Computed values

When Rh2Be7 [Cmcm] is calculated with r2SCAN, the density of states at the Fermi level is 0.31 per eV per atom. We ran r2SCAN on InCrZrS3 [#63] and found that its density of states at the Fermi level is 0.24 per eV per atom. We ran r2SCAN on Y2Rh5ZnGe2 [#127] and found that its density of states at the Fermi level is 0.18 per eV per atom. We ran r2SCAN on Y6C2Te3Se [C2/m] and found that its density of states at the Fermi level is 0.40 per eV per atom. We ran r2SCAN on Ba5PtAg [#11] and found that its density of states at the Fermi level is 0.91 per eV per atom. When ZnCrN2 [#122] is calculated with r2SCAN, the density of states at the Fermi level is 0.10 per eV per atom. When YAlSi [#63] is calculated with r2SCAN, the density of states at the Fermi level is 0.28 per eV per atom. We ran r2SCAN on MgZrPd6 [#123] and found that its density of states at the Fermi level is 0.65 per eV per atom. When Na2TaVSe4 [#187] is calculated with r2SCAN, the density of states at the Fermi level is 0.17 per eV per atom. We ran r2SCAN on Ca3Y3ScS8 [#166] and found that its density of states at the Fermi level is 0.26 per eV per atom. We ran r²SCAN+rVV10 on CsReCl6 [#148] and found that its density of states at the Fermi level is 0.48 per eV per atom. We ran r2SCAN on Ba2Ir2Zn3Ga [#8] and found that its density of states at the Fermi level is 0.58 per eV per atom. We ran r2SCAN on Sr4Ce3PaN8 [#166] and found that its density of states at the Fermi level is 0.56 per eV per atom. When Nd2Zn6Ge3 [#189] is calculated with r2SCAN, the density of states at the Fermi level is 0.12 per eV per atom. When MgPt2Ag [I4/mmm] is calculated with r2SCAN, the density of states at the Fermi level is 0.34 per eV per atom. When CaLaPtSi3 [#69] is calculated with r2SCAN, the density of states at the Fermi level is 0.20 per eV per atom. When La2Rh3ZnSb4 [P-4m2] is calculated with r2SCAN, the density of states at the Fermi level is 0.44 per eV per atom. We ran r2SCAN on Ca2RhAu3Ge4 [#115] and found that its density of states at the Fermi level is 0.51 per eV per atom. When Ag2CuInF6 [P21/c] is calculated with r2SCAN, the density of states at the Fermi level is 0.27 per eV per atom. We ran r²SCAN+rVV10 on FrAm2Cl8 [#12] and found that its density of states at the Fermi level is 0.64 per eV per atom. We ran r2SCAN on Sr2Ag3Ga [Fmmm] and found that its density of states at the Fermi level is 0.73 per eV per atom. When Au3SnSb3 [P-1] is calculated with r²SCAN+rVV10, the density of states at the Fermi level is 0.39 per eV per atom. When Sc5Au4Ga [P4/mmm] is calculated with r2SCAN, the density of states at the Fermi level is 0.58 per eV per atom. We ran r²SCAN+rVV10 on 3R-tantalum carbosulfide and found that its density of states at the Fermi level is 0.28 per eV per atom. When FrPtP [#14] is calculated with r²SCAN+rVV10, the density of states at the Fermi level is 0.18 per eV per atom. When lanthanum hexaboride (LaB6) [#221] is calculated with r2SCAN, the density of states at the Fermi level is 0.11 per eV per atom. We ran r2SCAN on Ho3AlC [Pm-3m] and found that its density of states at the Fermi level is 0.10 per eV per atom. We ran r2SCAN on Y3PtAu2In3 [#189] and found that its density of states at the Fermi level is 0.42 per eV per atom. We ran r2SCAN on Sc3Pt2Au3 [#189] and found that its density of states at the Fermi level is 0.71 per eV per atom. When Hf3NiAl2N [Fd-3m] is calculated with r2SCAN, the density of states at the Fermi level is 0.23 per eV per atom. We ran r2SCAN on EuHg [#221] and found that its density of states at the Fermi level is 0.69 per eV per atom. We ran r2SCAN on MgZr2Cu [#99] and found that its density of states at the Fermi level is 0.48 per eV per atom.